crystal & space group & theory & refractive index n (λ → ∞) & high-frequency dielectric constant & n(589 nm) & long-wavelength birefringence & birefringence at 589 nm & Abbe no. \\
\hline
Rb$_2$SnSe$_2$S & P$\bar{1}$, #2 & r²SCAN+rVV10 shifted to the HSE06 gap & 2.04 & 4.18 & 2.15 & 0.196 & 0.242 & 12 \\